Co-Cu-Al compound CoCu<sub>2</sub>Al<sub>2</sub> [I4mm, no. 107], (110) face, 8.4 Å film | vdW-DF2 | mean density of states in a window of roughly ±0.2 eV centred on E<sub>F</sub>: 0.620 states/eV per atom | near-E<sub>F</sub> spin polarization: -19.19 % | highest spin moment of any atom: 0.750 μB
HfZn8 [I4/mmm], (100) surface, 8.3 Å film | r2SCAN+SOC | mean density of states in a window of roughly ±0.2 eV centred on E<sub>F</sub>: 0.361 states/eV per atom